Computed values

- Al5C3N (P63/mmc), cobalt at an interstitial site: r2SCAN, against HSE06's band edges defect's donor level, below the conduction-band bottom 0.40 eV, defect's deepest level, from the nearer band edge 0.73 eV
- CuHg2BSe4 (I-4), interstitial Al: a hydrogen-like model (on r2SCAN's band mass) (remark: a hydrogen-like estimate) defect's donor level, below the conduction-band bottom 0.00 eV, defect's deepest level, from the nearer band edge 0.02 eV